First-principles data

ordered Hg0.5Cd0.5O [C2/m, #12] by r2SCAN+rVV10 => density ρ 9.53 g/cm^3, energy above the convex hull of competing phases -13 meV/atom, energy of cohesion 2.84 eV atom⁻¹
AlBa5I4 [I4/m, #87] by r2SCAN, from the Fermi surface => ⟨ħω_p⟩ 1.79 eV
Co3Fe2Ge [P-3m1, #164], compare: mixture by DFT-PBEsol => Eg (PBEsol) 0.00 eV
Ag2HgSiSe2S2 [C2], (100) surface by DFT (r2SCAN) => ionization energy 5.14 eV
cubic Mn7PbO12 by r2SCAN, with independent particles => extinction coefficient k of the film at 193 nm 1.26, real part of the film's complex refractive index at 193 nm 1.96
GaNaGe2O6 clinopyroxene by r2SCANh (remark: without LO-TO splitting) => highest Γ-point phonon frequency 952 cm-1
CrAuTe2 [R3m, #160] by DFT (r2SCAN) => cell volume per atom 26.1 Å^3/atom
MgCu2SiS4 [I-42m, #121] by r2SCANh => formation energy per atom -0.89 eV atom⁻¹
SrKBP2O8 [Cc, #9] by r2SCAN, static, by perturbation theory => static SHG coefficient d for parallel polarizations in the optimal direction 0.739 pm/V, powder d_eff in the static limit 0.44 pm/V
A15 IrV3 (110) surface by DFT (r2SCAN) => electron work function 4.13 eV
stannite-type ZnCu2SiTe4 by strained cells' levels (r2SCAN, without spin-orbit coupling) => hole deformation potential Ξh 2.0 eV
ordered Hg0.2Cd0.8Te [R3m, #160] by r2SCAN+rVV10 => κL along a at 300 K (BTE, r2SCAN) 1.56 W m⁻¹ K⁻¹, phonon thermal conductivity along b at 300 K from r²SCAN Boltzmann transport calculations 1.56 W m⁻¹ K⁻¹, c-axis lattice thermal conductivity at 300 K from the Boltzmann transport equation with r2SCAN 1.03 W m⁻¹ K⁻¹, phonon mean free path at 50% cumulative lattice thermal conductivity at 300 K (BTE, r2SCAN) 26.0 nm, lattice contribution to the thermal conductivity at 300 K (directional average, single isotope per element, r2SCAN + BTE) 1.39 W m⁻¹ K⁻¹, four-phonon contribution to the total scattering rate of heat-carrying phonons at 300 K (BTE, r2SCAN) 37.0 %
ilmenite-type ZnGeO3 [R-3] by DFT (r2SCAN) => κL along a at 300 K (BTE, r2SCAN) 10.66 W m⁻¹ K⁻¹, phonon thermal conductivity along b at 300 K from r²SCAN Boltzmann transport calculations 10.66 W m⁻¹ K⁻¹, c-axis lattice thermal conductivity at 300 K from the Boltzmann transport equation with r2SCAN 7.15 W m⁻¹ K⁻¹, phonon mean free path at 50% cumulative lattice thermal conductivity at 300 K (BTE, r2SCAN) 43.8 nm, lattice contribution to the thermal conductivity at 300 K (directional average, single isotope per element, r2SCAN + BTE) 9.66 W m⁻¹ K⁻¹, four-phonon contribution to the total scattering rate of heat-carrying phonons at 300 K (BTE, r2SCAN) 10.0 %
RhTmGe [Pnma, #62] by DFT (r2SCAN) => K0 136 GPa
V2Ti2AlN3 [P63/mmc, #194], wavelength: 633, thickness: 10 by DFT-PBEsol => average C_abs/V of a small sphere in water (λ = 400–700 nm) 12.3 μm² per μm³, average C_abs/V of a small sphere in water (λ = 700–1350 nm) 3.51 μm² per μm³, imaginary part of the interband dielectric function averaged over 800–2500 nm 34.1
SnZn2O4 (010) surface [Pnma, #62] by DFT (r2SCAN) => ionization energy 6.28 eV [experimental value: SnZn2O4 (Fd-3m): ionisation energy 7.94 eV]
Bi2Ga2Te5 [P-3m1] by DFT (r2SCAN) => width of the energy window where the principal components of Re ε differ in sign 0.00 eV, CIE 1976 a,b chroma 8, CIELAB lightness 82, CIELAB a* 1, CIELAB b* -8, minimum plasma energy over polarizations 2.88 eV
In2MgPm [P4/mmm, #123] by r2SCAN+rVV10, with independent particles => extinction coefficient k of the film at 193 nm 2.28, real part of the film's complex refractive index at 193 nm 0.79, thickness for OD 3 at 193 nm 50 nm
Ca5Ga2Sb6 [Pbam] by r2SCAN+rVV10, quasi-harmonic to first order => average linear CTE at 300 K (r2SCAN) 14.3 10⁻⁶/K, mean αL (r²SCAN, 300–1000 K) 14.7 10⁻⁶/K, r2SCAN Grüneisen parameter γ at 300 K 1.33, thermal pressure coefficient αK_T at 300 K calculated with r²SCAN 1.84 MPa/K
Bi6O8S [R-3], (2-1-16) surface by DFT (r2SCAN) (remark: perhaps lowered by a distortion) => surface formation energy 0.28 J/m²
Pt3Si [C2/m, #12] by DFT (r2SCAN) => plasma energy ħω_p (r2SCAN) 2.30 eV, ρ(300 K) for 8 nm × 8 nm wire from r2SCAN 68.0 μΩ cm, r2SCAN electron-phonon resistivity at 77 K in the Ziman approximation 5.49 μΩ cm, Drude mean free time of electrons at 300 K from the r2SCAN functional 32.8 fs, phonon-limited TCR at 300 K 0.351 % per K, maximum-to-minimum directional resistivity ratio from the r²SCAN functional 1.67
Al4FeSc2Si2 [I4/mmm, #139] by DFT (r2SCAN) => density ρ 3.45 g/cm^3, energy above the convex hull of competing phases 30 meV/atom, energy of cohesion 4.53 eV atom⁻¹, N(EF) 0.39 per eV per atom
Sr (331) surface [Fm-3m, #225] by DFT (r2SCAN) => surface formation energy 0.42 J/m²
NbTiLaO6 [P312, #149] by DFT (r2SCAN) => density ρ 5.13 g/cm^3, energy above the convex hull of competing phases 23 meV/atom, energy of cohesion 6.94 eV atom⁻¹